Calculated properties

| compound | symmetry | system | method | result |
|---|---|---|---|---|
| pyrite-type GeN₂ | Pa3̄, #205 | under 15 GPa | DD-r²SCANH | computed direct band gap 5.354 eV |
| B2NP | Pmn21 | - | DFT-PBEsol | formation enthalpy -0.39 eV/atom |